First-principles data

reaction of RuO(NH2)F3 with NH3 to form RuO(NH2)2F2 and HF in the gas phase by ωB97M-V//ωB97X-D3(BJ) (remark: this method missed its lab check on transition metals' reaction enthalpies) => reaction enthalpy at 298 K -37.5 kJ/mol, Gibbs energy of reaction at 100 °C and 1 bar -30.5 kJ/mol, Gibbs energy of reaction at 200 °C and 1 bar -29.0 kJ/mol, Gibbs energy of reaction at 300 °C and 1 bar -27.7 kJ/mol, Gibbs energy of reaction at 400 °C and 1 bar -26.6 kJ/mol
gas-phase abstraction WH2Cp2 + Br → WHCp2 + HBr by ωB97M-V//ωB97X-D3(BJ) (remark: this method missed its lab check on transition metals' reaction enthalpies; strong spin-orbit coupling is left out) => reaction enthalpy at 298 K -55.4 kJ/mol, Gibbs energy of reaction at 100 °C and 1 bar -67.9 kJ/mol, Gibbs energy of reaction at 200 °C and 1 bar -71.0 kJ/mol, Gibbs energy of reaction at 300 °C and 1 bar -74.2 kJ/mol, Gibbs energy of reaction at 400 °C and 1 bar -77.2 kJ/mol
gas-phase ligand exchange MoO2(acac)2 + SiH2Cl2 → MoO2(acac)Cl + SiH2ClOC(CH3)(CHC(CH3)(O)), acac: acetylacetonate by PW6B95-D3(BJ)//ωB97X-D3(BJ) (remark: not checked against measurements) => reaction enthalpy at 298 K 23.8 kJ/mol
gas-phase ligand exchange MoCp(CO)2(NO) + Al(CH3)3 → Mo(CH3)(CO)2(NO) + Al(CH3)2Cp by PBE0-D3(BJ)//ωB97X-D3(BJ) (remark: not checked against measurements) => reaction enthalpy at 298 K 223.7 kJ/mol
the gas-phase silylation Mo(CH2CHCH2)Cp(CO)2 + SiH2Cl2 → Mo(SiHCl2)Cp(CO)2 + CH3CHCH2 by PW6B95-D3(BJ)//ωB97X-D3(BJ) (remark: not checked against measurements; an atom bridges the metal and another atom in the product) => reaction enthalpy at 298 K -0.8 kJ/mol
the gas-phase oxidative addition Ir(Me-amd)(CO) + Si2H6 → Ir(Me-amd)(SiH3)2(CO), Me-amd: N,N'-dimethylacetamidinate by PW6B95-D3(BJ)//ωB97X-D3(BJ) (remark: the same calculation in ωB97M-V missed its lab check on transition metals' reaction enthalpies) => reaction enthalpy at 298 K -277.7 kJ/mol
homogeneous gas reaction in which WH3Cl3 and BH3 swap ligands to yield WH4Cl2 and BH2Cl by PW6B95-D3(BJ)//ωB97X-D3(BJ) (remark: not checked against measurements) => reaction enthalpy at 298 K 9.2 kJ/mol
homogeneous gas reaction in which Ta(CH3)F4 and Al(CH3)3 swap ligands to yield Ta(CH3)2F3 and Al(CH3)2F by CCSD(T)//ωB97X-D3(BJ) (remark: not checked against measurements) => reaction enthalpy at 298 K -24.1 kJ/mol